Crystal	Space group	Case	Functional	Remark	Result
YSc2InN4	No. 119	-0.8% [110] uniaxial strain	DFT (PBEsol)	-	hole mass (harmonic mean over directions) 0.363 m_e; energy relative to the unstrained cell 0.832 meV/atom; uniaxial stress, positive in tension -2.546 GPa
Ba3ZrTi2O9	No. 35	-	LAK	doubtful	hole mass (harmonic mean over directions) 1.301 m_e
Mg3Cd2O5	Immm	-	DFT (LDA)	-	hole mass (harmonic mean over directions) 1.461 m_e
BaSrZrTiO6	No. 47	-	LAK	-	hole mass (harmonic mean over directions) 1.419 m_e
YGaN2	R-3m	-	WC	-	hole mass (harmonic mean over directions) 0.671 m_e
Ge2C3	R-3m	-	r²SCAN+SOC	-	hole mass (harmonic mean over directions) 0.288 m_e
perovskite barium zirconium sulfide	No. 62	(010) plane strained biaxially by -1.5%	DFT (PBE)	-	hole mass (harmonic mean over directions) 0.433 m_e
GeC5	No. 156	(0001) plane strained biaxially by -1.2%	GFN1-xTB (tight binding)	-	hole mass (harmonic mean over directions) 0.834 m_e; energy relative to the unstrained cell 5.178 meV/atom; mean in-plane stress, positive in tension -9.328 GPa
Cd4SeTe3	No. 8	+2.4% (100) biaxial strain, out-of-plane dimension fixed	DFT (PBE)	-	hole mass (harmonic mean over directions) 0.121 m_e; energy relative to the unstrained cell 9.532 meV/atom; mean in-plane stress, positive in tension 1.870 GPa
alpha-quartz silicon dioxide	No. 152	(0001) plane strained biaxially by -0.75%	PBE+D3(BJ)	doubtful	hole mass (harmonic mean over directions) 3.247 m_e
Sc3AlB2N6	Cm	-	DFT (r2SCAN)	doubtful	hole mass (harmonic mean over directions) 1.721 m_e
CdZn4S5	P3m1	+2% biaxial strain in the (0001) plane	mBJ	-	hole mass (harmonic mean over directions) 0.938 m_e
MnS	Cmc21	+1.5% uniaxial strain along [100]	DFT (PBEsol)	doubtful	hole mass (harmonic mean over directions) 1.054 m_e
In2Ga4P5As	No. 8	-	revPBE	-	hole mass (harmonic mean over directions) 0.225 m_e
K3S2O	No. 143	-	DFT (PBE)	doubtful	hole mass (harmonic mean over directions) 3.673 m_e
LiLaSn2O6	No. 225	-	WC	doubtful	hole mass (harmonic mean over directions) 1.233 m_e
β-sodium disulfide	-	-	PBE+D3(BJ)	-	hole mass (harmonic mean over directions) 0.925 m_e
CdBeSSe	Cm	-	DFT (PBE)	-	hole mass (harmonic mean over directions) 0.502 m_e
CSi2N4	No. 11	-	GFN1-xTB (tight binding)	-	hole mass (harmonic mean over directions) 1.983 m_e; shear modulus (Hill average) 109.7 GPa; Young's modulus (Hill average) 286.9 GPa; Poisson's ratio (Hill average) 0.308; Vickers hardness (empirical estimate) 16.56 GPa
lanthanum scandate	No. 156	at 4 GPa	revPBE	doubtful	hole mass (harmonic mean over directions) 1.977 m_e
cotunnite strontium fluoride	-	-	DFT (PBE)	-	hole mass (harmonic mean over directions) 2.272 m_e
SnGeO4	No. 216	-	PBEsol+U	doubtful	hole mass (harmonic mean over directions) 2.276 m_e
GeSiC2	No. 187	+1% strain along the [0001] axis, no transverse cell relaxation	PBEsol+D3(BJ)-ATM	-	hole mass (harmonic mean over directions) 0.499 m_e
Li2ZrWO6	No. 146	-	PBE+rVV10L	-	hole mass (harmonic mean over directions) 2.224 m_e
1T-hafnium disulphide	-	+3% (0001) biaxial strain, out-of-plane dimension fixed	DFT (PBE)	-	hole mass (harmonic mean over directions) 0.746 m_e
CsCu2Br3	No. 63	-	PBEsol+D3(BJ)	-	hole mass (harmonic mean over directions) 1.569 m_e
Cd2MgSeTe2	P3m1	-	r²SCAN+rVV10	-	hole mass (harmonic mean over directions) 0.285 m_e
LaLuAl2O6	No. 164	-	DFT (PBEsol)	-	hole mass (harmonic mean over directions) 1.927 m_e
YLuTa2O8	No. 3	(010) plane strained biaxially by -2.4%	SCAN	-	hole mass (harmonic mean over directions) 2.093 m_e
B2Te5	I4/m	-	PBE+D3(BJ)	-	hole mass (harmonic mean over directions) 0.328 m_e
Hf2ZrTiO8	Cmm2	-3% uniaxial strain along [100], other dimensions held	DFT (PBE)	-	hole mass (harmonic mean over directions) 1.983 m_e; uniaxial stress, positive in tension -13.98 GPa
In5GaTe2Se4	-	freestanding sheet, strained -1.5% along both in-plane axes	DFT (PBEsol)	-	hole mass (harmonic mean over directions) 0.222 m_e; energy relative to the unstrained cell 4.155 meV/atom; mean in-plane stress, positive in tension -1.093 N/m